First-principles data

## bare copper(111), HfCl4 adsorbed on a full inhibitor layer of 1-hexyne (bound by BuCCH → C6H9* + ½ H2; 6.1 per nm²), A = 1.48 nm² per cell
r²SCAN+rVV10 results
smallest separation between an Hf atom of the molecule and an H atom of an inhibitor: 2.94 Å
Δz of the precursor's Hf from the undisturbed layer's top heavy atom, positive above it: 3.7 Å
sum of the Bader net atomic charges over the adsorbed molecule: -0.07 e

## bare TiN(100), HfCl4 adsorbed on a full inhibitor layer of ethanol (bound by EtOH → C2H5O* + ½ H2; 6.7 per nm²), 1.78 nm² cell
r²SCAN+rVV10 results
smallest separation between an Hf atom of the molecule and an H atom of an inhibitor: 3.06 Å
Δz of the precursor's Hf from the undisturbed layer's top heavy atom, positive above it: 3.3 Å
sum of the Bader net atomic charges over the adsorbed molecule: 0.00 e